At the DFT-PBEsol level, a sheet of WSTe (space group P63mc) (1 layer) (remark: doubtful) shows an E_vac − E_CBM of 3.12 eV.
According to TASK, the (100) surface of AlB5N6 (space group C2) (11.9 Å film) has an E_vac − E_CBM of 3.72 eV.